Computed values

SOGGA run on Lu₆PS₄ (Cmcm, no. 63) finished: mean density of states in a window of roughly ±0.4 eV centred on EF = 0.518 states/eV per atom
rev-vdW-DF2 run on Ba₆Ag₅Ga (C2/m, no. 12), neutral Ag vacancy (VAg) (site 1 of 3), 24-site supercell finished: mean density of states in a window of roughly ±0.4 eV centred on EF = 0.792 states/eV per atom
rev-vdW-DF2 run on SrAg₈Ga₄ (C2/m, no. 12), neutral Ag vacancy (VAg) (14-fold site), 26-site supercell finished: mean density of states in a window of roughly ±0.4 eV centred on EF = 0.320 states/eV per atom
mTASK run on SrMg₂Rh₂ (I4/mmm, no. 139), neutral Rh vacancy (VRh), 25-site supercell finished: mean density of states in a window of roughly ±0.4 eV centred on EF = 0.342 states/eV per atom
DFT-LDA run on GaAl₃N₂Sb₂ (Cmm2, no. 35) finished: mean density of states in a window of roughly ±0.4 eV centred on EF = 0.220 states/eV per atom
DFT (PBEsol) run on Ti₆Ir₇Al₁₆ (Fm3̄m, no. 225), Pd dopant on an Ir site (PdIr) (site 1 of 2), on 1 of 7 sublattice sites finished: mean density of states in a window of roughly ±0.4 eV centred on EF = 0.464 states/eV per atom
mBEEF run on hexagonal Ta₂N (P3̄1m, no. 162) finished: mean density of states in a window of roughly ±0.4 eV centred on EF = 0.359 states/eV per atom
DFT (r2SCAN) run on Nb₁₀Si₇ (P3̄1m, no. 162), As dopant on a Si site (AsSi) (6-fold site), on 1 of 14 sublattice sites finished: mean density of states in a window of roughly ±0.4 eV centred on EF = 0.475 states/eV per atom